Compound	Symmetry	Case	measured	Functional	Result
MgFeGeO4	Imma	-	-	r²SCAN+U and HSE06	static dielectric constant 9.1
Ta2O5 (tantalum(V) oxide)	Cm	-	Ta2O5 (phase not stated): refractive index 2.27 (at 488 nm)	DFT (r2SCAN)	refractive indices for light polarised (at θ = 51° from z and φ = 0° from x) 2.104; refractive indices for light polarised (along b) 2.185; refractive indices for light polarised (at θ = 39° from z and φ = 180° from x) 2.300
BiScS3	R3c	-	-	DFT (r2SCAN)	mean phonon frequency (Bi) 72 cm-1; mean phonon frequency (Sc) 197 cm-1; mean phonon frequency (S) 212 cm-1
Ga4SbAs3	P-43m	electrons	-	HSE06 + spin-orbit coupling	highest power factor over relaxation time (with a coefficient of at least 100 microvolt per K, 300 K) 0.91 ×10¹⁰ W/(m K² s); highest power factor over relaxation time (with a coefficient of at least 100 microvolt per K, 600 K) 2.8 ×10¹⁰ W/(m K² s)